Simulation summary

Calculations on a surface Rh atom (bonded to 9 Rh, and to W of the adsorbate; 0.1 Å above the adsorbate-free surface's top heavy atom) beside the adsorbed product of the step WCl5 → WCl4* + Cl* on clean Rh(111) surface (adsorbed at a surface density of 1.01 × 10¹⁴ per cm²) with RPBE ΔSCF on r²SCAN+rVV10 geometries (remark: its lab check passed, but had no case like this; the product may have lower forms) yield a core-level Rh 3d5/2 binding energy (from the Fermi level, calibrated to one measured line) of 307.54 eV and a core-level Rh 3d5/2 binding-energy shift (relative to the substrate's own line) of 0.32 eV.